First-principles data

HSE06@PBE gives monoclinic Al₂As₃In₂P (space group Cm, monoclinic) (-0.8% [010] uniaxial strain) a calculated energy band gap of 1.56 eV.
GGA-PBEsol predicts that tetragonal AgCl₆Rb₂Sc (space group P4/mmm, tetragonal) has a hole conductivity effective mass (directional harmonic mean) of 0.803 m0.
PBE+U gives EuNb6Cd2Sn4 (space group P6/mmm) a ΔEf of -0.06 eV/atom.
SevenNet-0 (machine-learned potential) gives PtBiTe (space group P213) (+0.5% biaxial strain in the (001) plane) an energy relative to the unstrained structure of 0.339 meV per atom and an average in-plane stress (σxx + σyy)/2 (tensile > 0) of 0.420 GPa.
GGA-PBEsol gives rhombohedral PbSiSn₂ (space group R3m, rhombohedral) a ΔEf of 0.24 eV/atom.
DFT-LDA predicts that BiPb (space group R-3m) (remark: doubtful) has an electronic DOS in a window of about ±0.2 eV centered on the Fermi energy of 0.657 states/eV per atom.
GGA-PBE predicts that trigonal GaInPSb (space group P3m1, trigonal) (biaxial ε∥ = +1%, (0001) plane) has a minimum optical phonon frequency ω_min at the Γ point (imaginary modes negative) of 40.59 cm-1.
HSE06@PBE gives monoclinic Ga₈S₂Se₃Te₃ (space group Cm, monoclinic) (+1.5% [010] uniaxial strain) a calculated energy band gap of 1.14 eV.